DFT results

transition-state theory on HSE06-D3(BJ)//r2SCAN+rVV10 run on amorphous SiO2 with 4.1 OH per nm², reaction C2H3O2* + H2 → AcOH + H* at a full inhibitor layer of acetic acid (bound by AcOH + OH* → C2H3O2* + H2O; 3.4 per nm²), 1.45 nm² cell, gas at 10 Pa (remark: r2SCAN+rVV10 missed its lab check on layers' densities and losses; one patch of a glass that a learned potential made; the slab has a lower form) finished: Arrhenius activation energy at 250 °C, relative to the adsorbed state = 1.72 eV, log10 of the rate constant from the adsorbed state in s⁻¹ at 250 °C = -6.6, log10 of the backward rate constant (s⁻¹) at 250 °C = 2.4, EA (Arrhenius) for volatile product desorption at 250 °C = 0.39 eV, common logarithm of k_des in s⁻¹ for the volatile product at 250 °C = 12.5, log10 of the reactive sticking probability at 250 °C = -19.2
transition-state theory on r2SCAN+rVV10 run on bare Ru(0001) surface, reaction HfCp(NMe2)3 → C11H22HfN3* + H* (by C-H scission; HfCp(NMe2)3 = (cyclopentadienyl)tris(dimethylamido)hafnium) at a full inhibitor layer of benzaldehyde (bound by benzaldehyde → C7H5O* + ½ H2; 2.5 per nm²), 1.57 nm² supercell, gas pressure 10 Pa (remark: not checked against measurements; with estimated vibrations) finished: Arrhenius activation energy at 250 °C, relative to the adsorbed state = 1.08 eV, lg(A/s⁻¹) for the forward reaction of the adsorbed reactant, T = 250 °C = 8.4, log10 of the rate constant from the adsorbed state in s⁻¹ at 250 °C = -2.1, log10 of the reactive sticking probability at 250 °C = -12.5
transition-state theory on rev-vdW-DF2//r2SCAN+rVV10 run on bare W(110), reaction [C4H10O3P]H* + Hf(OtBu)4 → [C4H10O3P]Hf(OtBu)3* + tBuOH (Hf(OtBu)4 = tetrakis(tert-butoxo)hafnium) at a full inhibitor layer of butylphosphonic acid (bound by BuPO3H2 → PC4H10O3* + ½ H2; 5.4 per nm²), 1.48 nm² cell, gas at 10 Pa (remark: not checked against measurements; a lower path may exist; from a constrained structure, not a true saddle; with estimated vibrations) finished: Arrhenius activation energy at 250 °C, relative to the adsorbed state = 6.33 eV, log10 of the rate constant from the adsorbed state in s⁻¹ at 250 °C = -51.2, log10 of the reactive sticking probability at 250 °C = -66.1
transition-state theory on r2SCAN+rVV10 run on amorphous HfO2 with 6.7 OH per nm², reaction [C4H10O3P]H* + Ru(EtCp)2 → [C4H10O3P]Ru(EtCp)* + EtCpH (Ru(EtCp)2 = bis(ethylcyclopentadienyl)ruthenium) at a full inhibitor layer of butylphosphonic acid (bound by BuPO3H2 + OH* → PC4H10O3* + H2O; 3.3 per nm²), 1.19 nm² cell, gas at 10 Pa (remark: not checked against measurements; from a constrained structure, not a true saddle; one patch of a glass that a learned potential made; with estimated vibrations) finished: Arrhenius activation energy at 250 °C, relative to the adsorbed state = 2.72 eV, lg(A/s⁻¹) for the forward reaction of the adsorbed reactant, T = 250 °C = 12.5, log10 of the rate constant from the adsorbed state in s⁻¹ at 250 °C = -13.7, log10 of the backward rate constant (s⁻¹) at 250 °C = 3.0, log10 of the reactive sticking probability at 250 °C = -25.4
transition-state theory on rev-vdW-DF2//r2SCAN+rVV10 run on clean (100)-oriented TiN surface, reaction [C5H7O2]* + Mo(C6H6)2 → [C5H7O2]Mo(C6H6)* + C6H6 at a full inhibitor layer of acetylacetone (enol) (bound by Hacac → C5H7O2* + ½ H2; 3.4 per nm²), 1.78 nm² supercell, gas pressure 10 Pa (remark: not checked against measurements; a higher saddle may lie on the way; a spectator ligand has slipped on or left its metal; an unconfirmed saddle; its electronic state is in doubt; with estimated vibrations) finished: Arrhenius activation energy at 250 °C, relative to the adsorbed state = 4.04 eV, log10 of the rate constant from the adsorbed state in s⁻¹ at 250 °C = -26.2
transition-state theory on rev-vdW-DF2//r2SCAN+rVV10 run on clean Si0.5Ge0.5(100)-p(2×2) with buckled dimers, reaction GeH4 → GeH3* + H*, 1.22 nm² supercell, gas pressure 10 Pa (remark: this method missed its lab check on sticking probabilities; a lower path may exist; one random arrangement of the alloy) finished: Arrhenius activation energy at 250 °C, relative to the adsorbed state = 0.35 eV, log10 of the rate constant from the adsorbed state in s⁻¹ at 250 °C = 9.0, log10 of the backward rate constant (s⁻¹) at 250 °C = -1.7, log10 of the site-normalized forward reaction rate in s⁻¹ at 250 °C, treating the reaction as irreversible = 1.3
transition-state theory on HSE06-D3(BJ)//r2SCAN+rVV10 run on β-Si3N4(0001) with 6.0 OH and 6.0 NH per nm², reaction O-H* + MoO2(acac)2 → O-MoO2(acac)* + Hacac (MoO2(acac)2 = bis(acetylacetonato)dioxomolybdenum), 1.50 nm² cell, gas at 10 Pa (remark: r2SCAN+rVV10 missed its lab check on sticking probabilities; the slab has a lower form) finished: Arrhenius activation energy at 250 °C, relative to the adsorbed state = 0.73 eV, log10 of the rate constant from the adsorbed state in s⁻¹ at 250 °C = 5.5, log10 of the backward rate constant (s⁻¹) at 250 °C = 8.4, log10 of the reactive sticking probability at 250 °C = -0.8
transition-state theory on optB88-vdW//r2SCAN+rVV10 run on bare Mo(110) surface, reaction HfCl4 → HfCl3* + Cl* at a full inhibitor layer of bis(dimethylamino)dimethylsilane (bound by SiMe2(NMe2)2 → SiC6H17N2* + ½ H2; 2.0 per nm²), 1.54 nm² supercell, gas pressure 10 Pa (remark: not checked against measurements; from a constrained structure, not a true saddle; the inhibitors move aside, over an unknown barrier; the top may be a constrained point on the way into the layer; with estimated vibrations) finished: Arrhenius activation energy at 250 °C, relative to the adsorbed state = 0.67 eV, log10 of the rate constant from the adsorbed state in s⁻¹ at 250 °C = 6.4, log10 of the backward rate constant (s⁻¹) at 250 °C = -4.9, log10 of the reactive sticking probability at 250 °C = -5.0
transition-state theory on optB88-vdW//r2SCAN+rVV10 run on bare Co(0001) surface, reaction Ru(EtCp)2 → C14H17Ru* + H* (by C-H scission; Ru(EtCp)2 = bis(ethylcyclopentadienyl)ruthenium), 0.84 nm² supercell, gas pressure 10 Pa (remark: r2SCAN+rVV10 missed its lab check on sticking probabilities; a lower, reacted state exists; crowded by its periodic images; the saddle may be that of another motion; with estimated vibrations) finished: Arrhenius activation energy at 250 °C, relative to the adsorbed state = 0.63 eV, log10 of the rate constant from the adsorbed state in s⁻¹ at 250 °C = 6.3, log10 of the backward rate constant (s⁻¹) at 250 °C = 3.9, log10 of the reactive sticking probability at 250 °C = -0.6
transition-state theory on HSE06-D3(BJ)//r2SCAN+rVV10 run on amorphous MoO3 with 4.1 OH/nm² (model of the native oxide on Mo), reaction MoF6 → MoF5* + F* (with one of the surface's OH pulled off it and onto the Mo, so that the unit has no bond to the surface), 1.46 nm² supercell, gas pressure 10 Pa (remark: r2SCAN+rVV10 missed its lab check on sticking probabilities; from a constrained structure, not a true saddle; one patch of a glass that a learned potential made; with estimated vibrations) finished: Arrhenius activation energy at 250 °C, relative to the adsorbed state = 0.31 eV, log10 of the rate constant from the adsorbed state in s⁻¹ at 250 °C = 11.0, log10 of the site-normalized forward reaction rate in s⁻¹ at 250 °C, treating the reaction as irreversible = -2.9
transition-state theory on ωB97M-V//r2SCAN+rVV10 run on a-Ta2O5 with an OH site density of 4.7 sites/nm², reaction C5H13O3Si* + H2 → C5H14O3Si + H* at a full inhibitor layer of trimethoxy(propyl)silane (bound by Si(nPr)(OMe)3 + H* → SiC5H13O2* + CH4O; 1.6 per nm²), 1.27 nm² supercell, gas pressure 10 Pa (remark: r2SCAN+rVV10 missed its lab check on layers' densities and losses; one patch of a glass that a learned potential made; the slab has a lower form; with estimated vibrations) finished: Arrhenius activation energy at 250 °C, relative to the adsorbed state = 2.00 eV, log10 of the rate constant from the adsorbed state in s⁻¹ at 250 °C = -7.4, log10 of the backward rate constant (s⁻¹) at 250 °C = 12.0, EA (Arrhenius) for volatile product desorption at 250 °C = 1.17 eV, common logarithm of k_des in s⁻¹ for the volatile product at 250 °C = 9.3, log10 of the reactive sticking probability at 250 °C = -23.8
transition-state theory on r2SCAN+rVV10 run on bare Cu(111) surface, reaction HfCl4 → HfCl3* + Cl* at a full inhibitor layer of iodoethane (bound by EtI → C2H5* + I*; 2.7 per nm²), less one molecule per cell,, 1.48 nm² supercell, gas pressure 10 Pa (remark: not checked against measurements; with estimated vibrations) finished: Arrhenius activation energy at 250 °C, relative to the adsorbed state = 0.27 eV, lg(A/s⁻¹) for the forward reaction of the adsorbed reactant, T = 250 °C = 13.1, log10 of the rate constant from the adsorbed state in s⁻¹ at 250 °C = 10.5, log10 of the backward rate constant (s⁻¹) at 250 °C = 11.5, log10 of the site-normalized forward reaction rate in s⁻¹ at 250 °C, treating the reaction as irreversible = 4.1